{"formula": "amorphous SiO2 with 4.1 OH per nm²", "case": "reaction O-[C3H9Si]* + MoO2Cl2 → O-MoO2Cl* + [C3H9Si]Cl at a full inhibitor layer of (dimethylamino)trimethylsilane (bound by SiMe3(NMe2) + H* → SiC3H9* + C2H7N; 2.8 per nm²), less one molecule per cell,, 1.45 nm² cell, gas at 10 Pa", "xc": "transition-state theory on HSE06-D3(BJ)//r2SCAN+rVV10", "remark": "not checked against measurements; one patch of a glass that a learned potential made; the slab has a lower form; with estimated vibrations", "log10(net TOF / s⁻¹) at 250 °C, without competing reactions": -9.6, "log10(net TOF / s⁻¹) at 400 °C, without competing reactions": -7.5, "log10(net TOF / s⁻¹) at 550 °C, without competing reactions": -6.1}
{"formula": "(0001) surface of β-Si3N4 with 6.0 OH and 6.0 NH groups per square nanometre", "case": "reaction N-H* + Hf(OiPr)4 → N-Hf(OiPr)3* + iPrOH (Hf(OiPr)4 = tetraisopropoxohafnium), surface cell area 1.50 nm², p = 10 Pa", "xc": "transition-state theory on rev-vdW-DF2//r2SCAN+rVV10", "remark": "this method missed its lab check on sticking probabilities; a lower path may exist; the slab has a lower form; with estimated vibrations", "log10(net TOF / s⁻¹) at 150 °C, without competing reactions": -2.6, "log10(net TOF / s⁻¹) at 250 °C, without competing reactions": -3.1, "log10(net TOF / s⁻¹) at 350 °C, without competing reactions": -3.4, "log10(net TOF / s⁻¹) at 450 °C, without competing reactions": -3.6}